Q: What does OFR2 give for PtPd3Te2Se6 (space group P1) (remark: doubtful: it includes the strain energy of another functional's geometry)?
A: The alloy formation enthalpy from the C2/m parent compounds PtPd3Te8 and PtPd3Se8 is 3.097 meV per atom.